Formula & Space group & System & Theory & Ratio of the best axis's peak power factor with holes at 600 K by AMSET to the worst axis's at that doping & Peak figure of merit with holes at 600 K for an assumed lattice & Holes' deformation potential [eV] & Electronic permittivity, as AMSET was given it \\
\hline
TaSr3Sb3O & Pnma & temperature: 600, carriers: holes, doping: 19 & DFT (r2SCAN) & 16.7 & 0.16 & 1.8 & 8.0 \\